DFT results

Crystal	Space group	Method	Result
tetragonal Ga2CuIrBa	No. 123	r2SCAN meta-GGA	density of states at the Fermi level with spin-orbit coupling 0.28 per eV per atom
rhombohedral In4AgSbSe8	No. 160	r²SCAN+rVV10	density of states at the Fermi level with spin-orbit coupling 0.08 per eV per atom
orthorhombic ordered Ta0.5Nb0.5Ni3	No. 25	r2SCAN meta-GGA	density of states at the Fermi level with spin-orbit coupling 0.61 per eV per atom; cohesive energy with SOC 5.47 eV/atom
tetragonal Mo3Nb4Ta	No. 123	r2SCAN meta-GGA	density of states at the Fermi level with spin-orbit coupling 0.78 per eV per atom